Formula & Symmetry & Case & Method & TC from force-theorem Jij [K] \\
\hline
Sr₂CrRuO₆ & I4/m, tetragonal & transition: Curie & PBE force theorem, Monte Carlo & 620 \\